Calculated properties

- Ga3AlIn2N6 (P31m), +3% uniaxial strain along [1-100]: PW91 electron effective mass m* 0.14 m_0
- Hg5Se4Te (I-4m2): Stillinger-Weber (force field) volume 29.2 Å3/atom
- AlCu (Pmmn): TPSS DOS within ~0.2 eV of E<sub>F</sub> 0.250 states/eV per atom
- tetragonal CrLiNa<sub>2</sub>O<sub>3</sub> (P4<sub>2</sub>/mnm): PBE+U ΔE<sub>f</sub> -1.83 eV/atom